Computed values

Crystal, Symmetry, System, Functional, Remark, Work function Φ averaged over both faces [eV]
cubic Mo, "Im-3m, No. 229", "unsupported (111) film with a thickness of 1.18 nm, made, thickness: 13 atomic layers, adsorbate: F (ordered, top side only), coverage: 5.8 atoms/nm²", PBEsol on rescaled r²SCAN geometries, this method missed its lab check on elements' work functions, 4.32